{"formula": "Fe₃Co₂Ni", "sg": "P3m1", "case": "(11-20)-oriented surface, d_slab = 3.7 Å", "xc": "DFT-HSE06", "remark": "not the ground state; doubtful: it includes the strain energy of another functional's geometry", "E_surf [J/m²]": 1.77}
{"formula": "chalcopyrite cadmium tin diarsenide", "xc": "DFT-HSE06", "calculated maximum bandgap in the neighbourhood of the Fermi energy [eV]": 0.202, "calculated occupied-unoccupied gap [eV]": 0.202, "lab value": "band gap 0.26 eV (chalcopyrite)"}
{"formula": "RaAs₂O₆", "sg": "P-31m", "case": "(10-11)-oriented surface, d_slab = 10.4 Å", "xc": "rMS-RPBEl", "remark": "doubtful: it includes the strain energy of another functional's geometry", "E_surf [J/m²]": 0.36}
{"formula": "CsRbAs₃", "sg": "Fmmm", "xc": "DFT (LDA)", "ΔE_f [eV per atom]": -0.49}
{"formula": "SrAuAs", "sg": "P-6m2", "case": "(11-20) surface, 4.4 Å film", "xc": "WC", "calculated direct gap E_g,dir [eV]": 0.768}
{"formula": "TiMnRhCo", "sg": "F-43m", "case": "(110)-oriented surface, d_slab = 8.4 Å", "xc": "BEEF-vdW", "remark": "doubtful", "density of states within about 0.2 eV of the Fermi energy [states/eV per atom]": 0.660, "spin polarization P close to the Fermi level [%]": -16.93, "largest on-site spin moment [μ_B]": 3.688}
{"formula": "CaS₂ (calcium disulphide)", "sg": "Immm", "xc": "DFT-r2SCAN", "K_0 [GPa]": 49}
{"formula": "YMnGe", "case": "(001) film, about 14 Å thick (on the ordered crystal's own axes), with Ga for the outermost Y", "xc": "DFT-PBEsol", "mean nearest-neighbour distance [Å]": 2.601, "vertical distance between the top and bottom atoms [Å]": 10.63, "distance from a substituent to the closest unsubstituted atom of the slab [Å]": 2.551}
{"formula": "Ti₅MoCu₂", "sg": "I4/mmm", "case": "neutral vacancy on the Ti sublattice (next to 4 Cu, 2 Mo and 8 Ti), 32-atom supercell, elemental reference states", "xc": "PET-OMat-S (machine-learned potential)", "formation energy [eV]": 1.83}
{"formula": "Ga2TeS", "case": "sheet", "xc": "DFT-r2SCAN", "electron affinity (EA) [eV]": 4.07}
{"formula": "MnIr₂Al₄", "case": "film, in (0001) orientation,, ~13 Å thick, indexed on the ordered crystal's axes, outermost Al replaced by Ga", "xc": "DFT-HSE06", "calculated band gap [eV]": 0.00}
{"formula": "Cs₂CaCl₂I₂", "sg": "I4/mmm", "case": "(100)-oriented surface, d_slab = 8.1 Å", "xc": "DFT-r2SCAN", "ionisation energy [eV]": 5.40}
{"formula": "Y₂SnC", "sg": "P6₃/mmc", "case": "(11-20)-oriented surface, d_slab = 7.2 Å", "xc": "PET-OMat-S (machine-learned potential)", "E_surf [J/m²]": 0.85}
{"formula": "ordered Hf₀.₅Zr₀.₅TiAs", "sg": "I4mm", "case": "(100)-oriented surface, d_slab = 5.6 Å", "xc": "DFT-PBEsol", "E_surf [J/m²]": 2.11}
{"formula": "GaAl₂As₃", "sg": "Cmc2₁", "xc": "LAK", "effective mass of electrons [m_e]": 0.31}
{"formula": "ordered Hf₀.₂Zr₀.₈Zn", "sg": "P4/mmm", "xc": "MACE-MPA-0 (machine-learned potential)", "ΔE_f [eV per atom]": -0.27}
{"formula": "Y3MnAl3Ge2", "sg": "P-62m", "case": "(10-10) surface, 17.9 Å film", "xc": "MS0", "remark": "not the ground state", "net spin moment [μ_B/atom]": 0.30}
{"formula": "ordered BiOBr₀.₅I₀.₅", "case": "neutral I-on-Br antisite in a sheet, calculated in a cell of 24 atoms", "xc": "DFT-HSE06", "calculated maximum bandgap in the neighbourhood of the Fermi energy [eV]": 2.303, "calculated occupied-unoccupied gap [eV]": 2.303}
{"formula": "Hf₃S₂Se₃Te", "sg": "Cm", "xc": "HSE06+D3", "volume per atom [Å³ per atom]": 25.8}
{"formula": "SrGa2O4", "sg": "I-42d", "case": "neutral Sr interstitial, 28-atom cell", "xc": "DFT-r2SCAN", "largest displacement of a host atom [Å]": 1.225}
{"formula": "AuCu₄Zn₄", "sg": "I4/mmm", "xc": "DFT-PBEsol", "density of states within about 0.4 eV of the Fermi energy [states/eV per atom]": 0.274}
{"formula": "Bi₂Sn₃As₆", "sg": "Cm", "case": "Al-for-Sn substitution (site 1 of 3), substitution level 1/9", "xc": "DFT-PBEsol", "length of lattice vector a [Å]": 7.139, "lattice parameter b [Å]": 4.098, "c lattice constant [Å]": 18.40, "average of the 6 shortest interatomic distances from the doping site [Å]": 2.729, "per-atom volume change ΔV/V_0 [%]": -1.001}
{"formula": "ordered GaP₀.₈As₀.₂", "sg": "I-4m2", "case": "(100)-oriented surface, d_slab = 5.8 Å", "xc": "DFT-HSE06", "ionisation energy [eV]": 5.73}
{"formula": "Ba₂Ag₂SeTeF₂", "sg": "P4mm", "case": "neutral Ag-on-Se antisite, calculated in a cell of 32 atoms", "xc": "DFT-PBEsol", "remark": "doubtful", "total spin magnetic moment of the cell [μ_B]": 1}